formula; symmetry; system; functional; remark; result
gas-phase dissociative electron attachment e⁻ + GeH3(NMe2) → GeH2(NMe2)⁻ + H; -; -; r2SCAN-D4//ωB97X-D3(BJ); not checked against measurements; thermochemical threshold Eth(0 K) 1.75 eV
orthorhombic (Pca2_1) ZrO2(001) ferroelectric capacitor with Al(111) electrodes at zero bias; -; 8 cation monolayers, single-domain state, abrupt contacts to face-centred cubic Al strained onto the film, P defined relative to centrosymmetric cubic fluorite; HSE06 band edges on the r2SCAN+rVV10 line-up; "this method missed its lab check; the electrode is strained by up to 6.5%"; "conduction-band offset from the electrode Fermi level (P away from the interface) 1.79 eV; conduction-band offset from the electrode Fermi level (P toward the interface) 1.86 eV; p-type SBH (polarization away from the interface) 3.72 eV; φBp at the interface where P points from the film into the electrode 3.65 eV"
clean Ru(0001) surface; -; "reaction [C2H3O2]* + AlMe2(OiPr) → Me* + [C2H3O2]AlMe(OiPr)* (AlMe2(OiPr) = isopropoxodimethylaluminium) at a full inhibitor layer of acetic acid (bound by AcOH → C2H3O2* + ½ H2; 7.6 per nm²), surface cell area 1.57 nm², p = 10 Pa"; transition-state theory on r2SCAN+rVV10; "not checked against measurements; with estimated vibrations"; "activation energy for reaction out of the adsorbed state from the Arrhenius equation at 250 °C 1.73 eV; log10(A / s⁻¹) for the reaction from the adsorbed state at 250 °C 13.1; log10[k(250 °C)/s⁻¹] for the adsorbed precursor state reacting -3.6; log10 of the rate constant of the reverse reaction in s⁻¹ at 250 °C -1.2; log10(r_fwd / s⁻¹) per site at 250 °C, reverse reaction neglected -8.4"
free-standing (110) slab of tetragonal (P42/nmc) Hf0.5Zr0.5O2 with 6 cation layers; -; indexed with a = 3.6 Å, b = 3.6 Å, c = 5.2 Å, alternating Hf/Zr layers, coverage of 2 HCl per 26 Å² surface cell on each side; HSE06 on r2SCAN+rVV10 geometries; not checked against measurements; energy of the parent bulk crystal relative to the bulk monoclinic (P21/c) phase 124.8 meV per cation
the reactant complex of the gas-phase reaction MoF6 + Si(NH2)(OSiH3)3 → Mo(NHSi(OSiH3)3)F5 + HF; -; "singlet; second reactant: a molecular model of an amino group on oxide; surface modeled: silicon oxynitride"; ωB97M-V//ωB97X-D3(BJ); not checked against measurements; H(298 K) − ΣH(free reactants, 298 K) -47.2 kJ mol⁻¹
wurtzite Al0.67Sc0.33N with Ca on 4.17% of the cation sites and Si on 4.17% of the cation sites; -; stress-free, one quasi-random Al28Sc16Si2Ca2N48 cell, lowest unconstrained path found for polarization reversal in 48 formula units; r2SCAN+rVV10; not checked against measurements; barrier height for polarization switching 58.2 meV per formula unit
am-HfO2 with a surface OH concentration of 6.7 per nm²; -; O atom (bonded to C, and to Hf of the surface) of intact adsorbed benzaldehyde, coverage 0.84 × 10¹⁴ cm⁻²; HSE06 ΔSCF on r2SCAN+rVV10 geometries; "not checked against measurements; one small patch, and a learned potential made the glass"; core-level O 1s binding-energy shift (relative to O bonded to C in gaseous benzaldehyde) -0.28 eV
amorphous In-Zn oxide (In:Zn = 1:2); -; "O atom (bonded to 1 In and 3 Zn; 3.65 Å from the defect) at interstitial H (charge -1; as H on metal; nearest metals Zn at 1.7 Å, Zn at 1.7 Å, Zn at 1.8 Å, Zn at 2.8 Å and In at 3.2 Å)"; r²SCAN; "not checked against measurements; a learned potential made the glass; it may ionize in a larger cell; usually not the lowest form at this charge; without the cell's charged background, about 0.2 eV higher per unit of positive charge; with the core hole its sign may differ"; "initial-state O 1s core-level binding energy shift relative to the O average in the defect-free film 0.13 eV; change in the atom's initial-state O 1s binding energy on introducing the defect 0.04 eV"
bare C54-TiSi2(001) slab; -; reaction RuCpEt(CO)2 → Ru(C5H5)Et(CO)* + CO* (RuCpEt(CO)2 = dicarbonyl(cyclopentadienyl)(ethyl)ruthenium), A = 1.57 nm² per cell; r2SCAN+rVV10; "this method missed its lab check on barriers; a higher saddle may lie on the way; other bonds change too; the slab has a lower form"; apparent barrier (transition state vs. separated reactants) -2.67 eV
Ga2O3 (gallium(III) oxide); C2/m; β-Ga2O3-type structure, b < c < a, β = 104°, equibiaxial tensile strain in the (001) plane, relaxed along the plane normal; r²SCAN; -; "change in volume when biaxially strained by 0.8% 1.1 %; change in volume when biaxially strained by 2% 2.8 %; change in volume when biaxially strained by 4% 5.8 %"
Si (silicon); -; interstitial Al (Al_i), charge +2, spin 1/2, about Td symmetry, nucleus: Si with 4 Si at 2.35 to 2.36 Å, 4.73 Å from the atom with the most spin, mean of 4 alike; HSE06; the isotropic part lacks core polarization; "²⁹Si a_iso -10.4 MHz; ²⁹Si dipolar hyperfine coupling T (A∥ = a_iso + 2T) -0.21 MHz"
diffusion of the interstitial O along the Σ5 (310)[001] symmetric tilt grain boundary in L12 Al3Sc; -; -; r²SCAN; not checked against measurements; "Em along [001] 0.67 eV; Em along [1-30] 1.20 eV; migration barrier along the easiest direction, referenced to bulk 0.08 eV; migration barrier in the easiest direction minus the bulk's, plus the segregation energy -0.86 eV"